[M06-SX] BaIrPtO₆ in P312, (0001) biaxial strain, ε = -0.5%: net magnetic moment μ = 0.33 Bohr magnetons per atom
[PBEsol+U] NiSeO₄ in Cmcm (remark: not the ground state): net magnetic moment μ = 0.33 Bohr magnetons per atom
[PBEsol] Na₃RuF₇ in Cm, using the Ag₃RuF₇ cell parameters: net magnetic moment μ = 0.18 Bohr magnetons per atom
[r2SCAN] Ni₇Ag in Fmm2: net magnetic moment μ = 0.58 Bohr magnetons per atom
[optB86b-vdW+SOC] NpMn₂Si₂ in I4/mmm: net magnetic moment μ = 1.24 Bohr magnetons per atom
[BEEF-vdW] RaMnSeO₆ in P312, at 6 GPa: net magnetic moment μ = 0.33 Bohr magnetons per atom
[PBEsol+U] NaCrHfTe₄ in Cm, ferromagnetic: net magnetic moment μ = 0.43 Bohr magnetons per atom
[r2SCAN] Ti₂VIr₂CoAl₂ in P-4m2, ordering with P-4m2 symmetry, 33% of pairs unlike: net magnetic moment μ = 0.42 Bohr magnetons per atom
[OFR2] BaMoAsO6 in P-31m: net magnetic moment μ = 0.11 Bohr magnetons per atom
[PBEsol] MoCoSi in F-43m: net magnetic moment μ = 0.18 Bohr magnetons per atom
[HSE06] MnPbSb₂O₈ in Cmmm, using the MnSnSb₂O₈ cell parameters: net magnetic moment μ = 0.42 Bohr magnetons per atom
[r2SCAN] V₂InO₆ in C2/m, (001) biaxial strain, ε = +1.5%: net magnetic moment μ = 0.11 Bohr magnetons per atom
[HSE06] Fe3Pd4 in C2/m: net magnetic moment μ = 1.56 Bohr magnetons per atom
[LDA] VFeAs₂ in Pmc2₁, spiral order, spins rotating in 90° steps: net magnetic moment μ = 0.00 Bohr magnetons per atom
[LDA] Ta2Mn4FeIr in Pm (remark: not the ground state): net magnetic moment μ = 0.56 Bohr magnetons per atom
[rev-vdW-DF2] TiMo₂TaO₈ in P-6m2: net magnetic moment μ = 0.05 Bohr magnetons per atom